Computed values

Within DFT (PBEsol), neutral antisite In on the Zn sublattice (In_Zn) in rhombohedral InRhSrZn (R3m, No. 160) (32-atom supercell) (remark: doubtful: the average over energy may be far from the value at the Fermi level itself, and can even change the other way) is found to have a density of states N(E) averaged over approximately E_F ± 0.4 eV of 0.560 states/eV per atom. Cd on the Na site (Cd_Na) (site 2 of 2) in rhombohedral Cl6LiNa2Sc (R3, No. 146) (1 of 6 replaced) was studied in r2SCAN+rVV10, where its total magnetic moment per cell equals 1 μB and its maximum local spin moment equals 0.406 μB. rhombohedral AgSSeY (R-3m, No. 166) was studied in r2SCAN+D3(BJ), where its V/N equals 23 Å³ per atom. Within mBEEF, cubic CuGeSr(001) (P213, No. 198) (12.9 Å thin film) is found to have a density of states N(E) averaged over approximately E_F ± 0.2 eV of 0.538 states/eV per atom.